Calculated properties

Q: What does GGA-PBEsol give for a (010)-oriented surface of ordered CdS<sub>0.75</sub>Se<sub>0.25</sub> (C2/m, #12) (5.8 Å film)?
A: The surface formation energy is 0.79 J/m2.

Q: What does PET-OMat-S (machine-learned potential) give for a (10-10)-oriented surface of Ca<sub>3</sub>STe<sub>2</sub> (P6<sub>3</sub>/mmc, #194) (7.3 Å film) (remark: doubtful: the cells may differ in a second way, such as a distortion that only some of them made, so their differences needn't come from the stated change)?
A: The surface formation energy is 0.69 J/m2.

Q: What does PET-OMAD-S (machine-learned potential) give for a (110)-oriented surface of Mg<sub>4</sub>Pt<sub>5</sub>Al (P4/mmm, #123) (8.3 Å film)?
A: The surface formation energy is 1.48 J/m2.

Task: estimate the GGA-PBEsol result for a (100)-oriented surface of BaLaBi (I4/mmm, #139) (9.9 Å film).
Answer: surface formation energy 0.63 J/m2

Q: What does GGA-PBEsol give for a (10-10)-oriented surface of In<sub>3</sub>PAs<sub>2</sub> (P-3m1, #164) (3.4 Å film)?
A: The surface formation energy is 0.60 J/m2.

Task: estimate the MACE-MPA-0 (machine-learned potential) result for a (010)-oriented surface of InSbTe<sub>4</sub> (C2/m, #12) (6.5 Å film).
Answer: surface formation energy 0.23 J/m2

Q: What does PET-MAD-S 1.6 (machine-learned potential) give for the (11-20) surface of Sc4SnC2Se (P-6m2) (3.4 Å film)?
A: The surface formation energy is 1.20 J/m2.

Task: estimate the r²SCAN result for a (11-20)-oriented surface of BaNi<sub>3</sub> (R-3m, #166) (12.2 Å film).
Answer: surface formation energy 1.24 J/m2

Q: What does HSE give for the (010) surface of HfTaNiSi2 (C2/m) (7.6 Å film) (remark: doubtful: it includes the strain energy of another functional's geometry)?
A: The surface formation energy is 2.60 J/m2.

Q: What does r²SCAN give for a (11-20)-oriented surface of BaIr (R-3m, #166) (6.5 Å film)?
A: The surface formation energy is 0.70 J/m2.

Task: estimate the r²SCAN result for a (110)-oriented surface of TaW<sub>2</sub>Mo (Fm-3m, #225) (6.7 Å film).
Answer: surface formation energy 3.37 J/m2

Q: What does MEAM (force field) give for a (001)-oriented surface of FeCoNi<sub>3</sub> (Cmcm, #63) (6.9 Å film)?
A: The surface formation energy is 2.09 J/m2.

Q: What does r²SCAN give for a (001)-oriented surface of TiVGe (P4/nmm, #129) (21.0 Å film)?
A: The surface formation energy is 1.93 J/m2.

Task: estimate the HSE result for a (110)-oriented surface of V<sub>5</sub>Mo<sub>3</sub> (P4/mmm, #123) (8.5 Å film) (remark: doubtful: it includes the strain energy of another functional's geometry).
Answer: surface formation energy 2.80 J/m2

Task: estimate the r²SCAN result for a (11-20)-oriented surface of K<sub>2</sub>AlF<sub>6</sub> (P-3m1, #164) (11.2 Å film).
Answer: surface formation energy 0.39 J/m2

Task: estimate the LDA result for a (010)-oriented surface of Be<sub>2</sub>ZnSe<sub>3</sub> (Cc, #9) (16.9 Å film) (remark: doubtful: it includes the strain energy of another functional's geometry).
Answer: surface formation energy 0.74 J/m2

Q: What does SOGGA give for a (100)-oriented surface of orthorhombic LuGaO<sub>3</sub> (5.5 Å film) (remark: doubtful: it includes the strain energy of another functional's geometry)?
A: The surface formation energy is 1.40 J/m2.

Task: estimate the rMS-RPBEl result for a (0001)-oriented surface of Ca<sub>3</sub>InN<sub>3</sub> (P6<sub>3</sub>/m, #176) (7.5 Å film) (remark: doubtful: it includes the strain energy of another functional's geometry).
Answer: surface formation energy 0.44 J/m2

Q: What does r²SCAN+SOC give for the (100) surface of ZrAg2 (I4/mmm) (5.3 Å film)?
A: The surface formation energy is 1.60 J/m2.

Task: estimate the GGA-PBEsol result for a (110)-oriented surface of NiNbO<sub>4</sub> (I4<sub>1</sub>md, #109) (9.3 Å film).
Answer: surface formation energy 0.78 J/m2

Q: What does GGA-PBEsol give for a (010)-oriented surface of Li<sub>3</sub>SbNi<sub>2</sub>O<sub>6</sub> (C2/m, #12) (13.4 Å film)?
A: The surface formation energy is 1.23 J/m2.

Q: What does r²SCAN give for a (001)-oriented surface of CaIr<sub>4</sub>Si<sub>2</sub> (P4<sub>2</sub>/mnm, #136) (3.8 Å film)?
A: The surface formation energy is 2.07 J/m2.

Q: What does rev-vdW-DF2 give for a (100)-oriented surface of Nb<sub>2</sub>In<sub>5</sub> (P4/mbm, #127) (15.0 Å film) (remark: doubtful: it includes the strain energy of another functional's geometry)?
A: The surface formation energy is 1.46 J/m2.

Q: What does GGA-PBEsol give for the (101) surface of δ′-Ti2N (I41/amd) (7.4 Å film)?
A: The surface formation energy is 2.67 J/m2.